DFT results

We ran ωB97M-V//ωB97X-D3(BJ) on gaseous HfCp2Me (name: bis(cyclopentadienyl)(methyl)hafnium) and found that its energy change on structural relaxation of the cation after vertical ionization is -0.06 eV.

When gaseous MoCl5(SMe) (name: pentachloro(methanethiolato)molybdenum) is calculated with ωB97M-V//ωB97X-D3(BJ) (remark: spin-contaminated), the energy of the optimised, rearranged cation relative to the vertically ionised molecule is -1.47 eV and the anion relaxation energy (E_relaxed − E_neutral geometry) is -0.93 eV.

When gaseous thd (name: the neutral radical of the 2,2,6,6-tetramethyl-3,5-heptanedionato ligand) is calculated with ωB97M-V//ωB97X-D3(BJ), the energy of the optimised, rearranged cation relative to the vertically ionised molecule is -3.31 eV and the anion relaxation energy (E_relaxed − E_neutral geometry) is -0.49 eV.